First-principles data

According to r²SCAN, Ru [Fm-3m] (under equibiaxial tensile strain in the (100) plane, relaxed along the normal) (remark: run without spin, though a magnetic state lies lower at the highest stress) has an in-plane Cauchy stress (σ_1 + σ_2)/2 under 0.8% biaxial strain of 3.90 GPa, an in-plane Cauchy stress (σ_1 + σ_2)/2 under 2% biaxial strain of 9.34 GPa and an in-plane Cauchy stress (σ_1 + σ_2)/2 under 4% biaxial strain of 18.0 GPa.